| crystal | symmetry | theory | remark | largest atomic magnetic moment [μB] | volume magnetization μ_0M [T] |
|---|---|---|---|---|---|
| orthorhombic BaSmCo₂O₅ | Pmmm | DFT (r2SCAN) | 4f moments left out | 2.47 | 0.00 |